PBEsol run on TaNbC in P3m1, +2.4% uniaxial strain along [1-100] finished: D(E) averaged from about 0.4 eV below to about 0.4 eV above EF = 0.393 states/eV per atom
PBE run on trigonal Co2Ir in P3m1, 1.5 GPa finished: D(E) averaged from about 0.4 eV below to about 0.4 eV above EF = 1.154 states/eV per atom, max. atomic spin moment ms = 1.711 μ_B
GFN1-xTB (tight binding) run on Chevrel phase CaMo6S8 finished: D(E) averaged from about 0.4 eV below to about 0.4 eV above EF = 0.558 states/eV per atom
vdW-DF run on orthorhombic Mo3TaS8 in Imm2, uniaxial ε_[001] = +1%, ε⊥ = 0 (remark: doubtful) finished: D(E) averaged from about 0.4 eV below to about 0.4 eV above EF = 0.239 states/eV per atom
PBEsol run on TiTaAl4 in Imma, +0.8% biaxial strain in the (100) plane finished: D(E) averaged from about 0.4 eV below to about 0.4 eV above EF = 0.478 states/eV per atom, strain energy per atom = 1.441 meV atom⁻¹, average in-plane stress (σxx + σyy)/2 (tensile > 0) = 1.884 GPa
LDA run on Sn4S5Te3 in Cm finished: D(E) averaged from about 0.4 eV below to about 0.4 eV above EF = 0.227 states/eV per atom
PBE+D3(BJ) run on hexagonal ReMo3S8 in P-6m2, +2% equibiaxial strain in (0001), other strain components zero (remark: doubtful) finished: D(E) averaged from about 0.4 eV below to about 0.4 eV above EF = 0.269 states/eV per atom, degree of spin polarisation around EF = 18.92 %, max. atomic spin moment ms = 0.425 μ_B
LDA run on cubic W2LiO4 in Fd-3m finished: D(E) averaged from about 0.4 eV below to about 0.4 eV above EF = 0.397 states/eV per atom
LDA run on Re2S3Te in Pmn21 finished: D(E) averaged from about 0.4 eV below to about 0.4 eV above EF = 0.786 states/eV per atom
PBE+D3(BJ) run on trigonal VZrHf2Se8 in P-3m1, (0001) plane strained biaxially by -2% finished: D(E) averaged from about 0.4 eV below to about 0.4 eV above EF = 0.330 states/eV per atom, degree of spin polarisation around EF = 43.79 %, max. atomic spin moment ms = 1.161 μ_B, strain energy per atom = 7.190 meV atom⁻¹, average in-plane stress (σxx + σyy)/2 (tensile > 0) = -2.580 GPa
r2SCAN+rVV10 run on cubic MnS2 in Fd-3m, NSP calculation finished: D(E) averaged from about 0.4 eV below to about 0.4 eV above EF = 1.349 states/eV per atom
PBE run on monoclinic VTaSi4 in P2 finished: D(E) averaged from about 0.4 eV below to about 0.4 eV above EF = 0.376 states/eV per atom
GFN1-xTB (tight binding) run on NbSSe in P-6m2, +1.5% uniaxial strain along [0001] finished: D(E) averaged from about 0.4 eV below to about 0.4 eV above EF = 1.038 states/eV per atom, strain energy per atom = 1.795 meV atom⁻¹, uniaxial tensile stress (negative in compression) = 2.424 GPa
GFN1-xTB (tight binding) run on monoclinic B2NAs in Pm, [001], [010] shear strain component = +3% finished: D(E) averaged from about 0.4 eV below to about 0.4 eV above EF = 0.181 states/eV per atom, strain energy per atom = 3.505 meV atom⁻¹, shear component of the stress tensor = 3.781 GPa
LDA+U run on Sb2Sr2CaCu2O8 in I4/mmm (remark: doubtful) finished: D(E) averaged from about 0.4 eV below to about 0.4 eV above EF = 0.158 states/eV per atom
PBE run on monoclinic Ni7PdGe4Si4 in Pm finished: D(E) averaged from about 0.4 eV below to about 0.4 eV above EF = 0.315 states/eV per atom
PBE+D3(BJ) run on trigonal Al8N5P3 in P3m1 finished: D(E) averaged from about 0.4 eV below to about 0.4 eV above EF = 0.290 states/eV per atom
PBE run on monoclinic WNb3O8 in P2/m, (001) plane strained biaxially by +2% finished: D(E) averaged from about 0.4 eV below to about 0.4 eV above EF = 0.492 states/eV per atom, strain energy per atom = 7.761 meV atom⁻¹, average in-plane stress (σxx + σyy)/2 (tensile > 0) = 5.090 GPa
PBE run on tetragonal PdFeMn in I4mm, [001], [100] shear strain component = +1.2% finished: D(E) averaged from about 0.4 eV below to about 0.4 eV above EF = 1.152 states/eV per atom, strain energy per atom = 0.601 meV atom⁻¹, shear component of the stress tensor = 1.196 GPa
PBE+D3 run on Bi2Sr2CdCu2O8 in I4/mmm (remark: doubtful) finished: D(E) averaged from about 0.4 eV below to about 0.4 eV above EF = 0.167 states/eV per atom
PBE run on tetragonal Al6CoRhRu4 in P4mm, (001) plane strained biaxially by +1.5% finished: D(E) averaged from about 0.4 eV below to about 0.4 eV above EF = 0.558 states/eV per atom, strain energy per atom = 6.727 meV atom⁻¹, average in-plane stress (σxx + σyy)/2 (tensile > 0) = 5.093 GPa
PBE run on Cr3CuZn4 in Im-3m finished: D(E) averaged from about 0.4 eV below to about 0.4 eV above EF = 0.593 states/eV per atom, max. atomic spin moment ms = 3.166 μ_B
vdW-DF-cx run on NbFe6Si6 in P6/mmm, on the lattice of NbFe6Ge6 finished: D(E) averaged from about 0.4 eV below to about 0.4 eV above EF = 0.903 states/eV per atom, degree of spin polarisation around EF = -41.02 %, max. atomic spin moment ms = 1.314 μ_B
SCAN run on tetragonal Pt4LuP2 in P42/mnm, at the lattice parameters of LuNi4P2 finished: D(E) averaged from about 0.4 eV below to about 0.4 eV above EF = 0.408 states/eV per atom
PBE run on monoclinic Mo2AlCuS8 in P2 finished: D(E) averaged from about 0.4 eV below to about 0.4 eV above EF = 0.545 states/eV per atom
LDA run on cubic AlV2O4 in Fd-3m finished: D(E) averaged from about 0.4 eV below to about 0.4 eV above EF = 0.598 states/eV per atom
PBE run on hexagonal Cr5TaN6 in P-6m2, (0001) plane strained biaxially by -1.5% finished: D(E) averaged from about 0.4 eV below to about 0.4 eV above EF = 0.636 states/eV per atom, strain energy per atom = 9.172 meV atom⁻¹, average in-plane stress (σxx + σyy)/2 (tensile > 0) = -11.48 GPa
LDA run on monoclinic NiIrTi2Si2 in P21/m (remark: doubtful: the average over energy may be far from the value at the Fermi level itself, and can even change the other way) finished: D(E) averaged from about 0.4 eV below to about 0.4 eV above EF = 0.678 states/eV per atom
r2SCAN run on Mo5Ge3 in I4/mcm, -0.8% biaxial strain in the (001) plane finished: D(E) averaged from about 0.4 eV below to about 0.4 eV above EF = 0.614 states/eV per atom, strain energy per atom = 2.729 meV atom⁻¹, average in-plane stress (σxx + σyy)/2 (tensile > 0) = -3.767 GPa
WC run on monoclinic Si11C in Cm finished: D(E) averaged from about 0.4 eV below to about 0.4 eV above EF = 0.081 states/eV per atom
LDA run on orthorhombic NbZrHf2O8 in Pmm2, +2.4% equibiaxial strain in (010), other strain components zero (remark: doubtful) finished: D(E) averaged from about 0.4 eV below to about 0.4 eV above EF = 0.251 states/eV per atom
PBE run on Ag7CuNi4Sn4 in Pm, -2% biaxial strain in the (010) plane finished: D(E) averaged from about 0.4 eV below to about 0.4 eV above EF = 0.437 states/eV per atom, strain energy per atom = 5.461 meV atom⁻¹, average in-plane stress (σxx + σyy)/2 (tensile > 0) = -2.579 GPa